Computed values

[CCSD(T)//ωB97X-D3(BJ)] gas-phase ion-pair formation e⁻ + GeMe2I → GeMeI⁺ + CH3⁻ + e⁻ (remark: not checked against measurements): thermochemical threshold E_th(0 K) = 10.16 eV
[B2GP-PLYP-D3(BJ)//ωB97X-D3(BJ)] the gas-phase ion-pair formation e⁻ + [LiCl]2 → LiCl⁺ + LiCl⁻ + e⁻ (remark: not checked against measurements): thermochemical threshold E_th(0 K) = 11.25 eV
[ωB97M-V//ωB97X-D3(BJ)] dissociative electron capture by gaseous AlBr2I to give AlBrI + Br⁻ (remark: not checked against measurements): thermochemical threshold E_th(0 K) = 0.90 eV
[B2GP-PLYP-D3(BJ)//ωB97X-D3(BJ)] the gas-phase dissociative ionization e⁻ + CH3CO → CMe⁺ + O + 2 e⁻, parent molecule: acetyl radical (remark: not checked against measurements): thermochemical threshold E_th(0 K) = 16.31 eV
[r²SCAN-D4//ωB97X-D3(BJ)] the gas-phase dissociative ionization e⁻ + AlH3(SMe2) → AlH2(SMe2) + H⁺ + 2 e⁻ (remark: not checked against measurements): thermochemical threshold E_th(0 K) = 17.07 eV
[CCSD(T)//ωB97X-D3(BJ)] dissociative ionization of gaseous GeH4 into GeH3 + H⁺ + 2 e⁻ by electron impact (remark: not checked against measurements): thermochemical threshold E_th(0 K) = 17.21 eV
[B2GP-PLYP-D3(BJ)//ωB97X-D3(BJ)] gas-phase dissociative electron attachment e⁻ + MoCpBr2 → MoCpBr + Br⁻ (remark: not checked against measurements): thermochemical threshold E_th(0 K) = 0.07 eV
[r²SCAN-D4//ωB97X-D3(BJ)] gas-phase reaction e + SnCl3(NSi2H6) → NSi2H6⁺ + SnCl3⁻ + e (ion-pair formation, rearranged cation) (remark: not checked against measurements): thermochemical threshold E_th(0 K) = 5.03 eV